Computed values

Within HSE06-D3(BJ) on r2SCAN+rVV10 geometries, a bilayer of MoSSe (Se-Mo-S from the bottom) on MoSSe (S-Mo-Se from the bottom) in AbA CbC stacking (stacking notation starts at the bottom, capitals mark anions) (remark: not checked against measurements; sensitive to the layer spacing, which this method didn't relax) is found to have an energy measured from that of the AbA BaB registry of 38.52 meV per unit cell.
Within rev-vdW-DF2, a bilayer of H-MoSTe (S-Mo-Te from the bottom) on WSe2 in AbA AcA stacking (stacking written from the bottom layer up, anion sites capitalized, lattice mismatch fully accommodated by strain) (remark: not checked against measurements; sensitive to the choice of valence shells) is found to have an energy measured from that of the AbA BaB registry of 75.93 meV per unit cell and a d$_{int}$ (distance between the layers' facing atomic planes) of 3.649 Å.
Within LDA, a bilayer of WSSe (Se-W-S from the bottom) on MoSe2 midway between AbA BaB and AbA CbC stacking (stacking written from the bottom layer up, anion sites capitalized, lattice mismatch fully accommodated by strain) (remark: not checked against measurements) is found to have an energy measured from that of the AbA BaB registry of 33.67 meV per unit cell, a d$_{int}$ (distance between the layers' facing atomic planes) of 3.271 Å and an electrostatic potential offset between vacuum plateaus (top minus bottom) of -650.4 mV.